{"compound": "In2Sb2Te5", "space_group": "No. 164", "method": "rev-vdW-DF2", "net magnetization [Bohr magnetons per atom]": 0.00}
{"compound": "Mg2Co3O8", "space_group": "No. 166", "method": "DFT-r2SCAN", "remark": "the magnetic order is undecided", "net magnetization [Bohr magnetons per atom]": 0.23}
{"compound": "Y5CuPb3", "space_group": "No. 193", "method": "r2SCAN+rVV10", "net magnetization [Bohr magnetons per atom]": 0.00}
{"compound": "Mg2InSbN4", "space_group": "Pmn21", "method": "DD-r2SCANH with spin-orbit coupling", "calculated band-gap energy [eV]": 2.71}
{"compound": "K2Mo9Se9", "space_group": "No. 176", "method": "DFT-r2SCAN", "density ρ [g/cm³]": 5.57, "energy above the convex hull of competing phases [meV/atom]": -1, "atomization energy per atom [eV atom⁻¹]": 4.52}
{"compound": "Mg4RhAg3", "space_group": "No. 123", "method": "r2SCAN+rVV10", "volume per atom [Å3/atom]": 16.9}
{"compound": "Ba3W2O9", "space_group": "No. 167", "system": "H_O", "method": "the study of a defect in HSE06 (with r2SCAN's lattice and size correction)", "donor level below the CBM (HSE06) [eV]": 1.11, "HSE06 acceptor ionisation energy of the defect, measured from the top of the valence band [eV]": 3.97, "HSE06 trap depth of the deepest defect level, relative to the nearest band edge [eV]": 1.11}
{"compound": "NiZr4O3(PO4)(P2O7)3(001) surface", "space_group": "No. 1", "method": "DFT-r2SCAN", "remark": "may be polar", "surface energy σ [J m⁻²]": 0.81}